Simulation summary

DFT-LDA predicts that La2CoGa8 [P4/mmm, #123] (fixed Lu2CoGa8 cell) has a DOS within ~0.4 eV of EF of 0.362 states/eV per atom.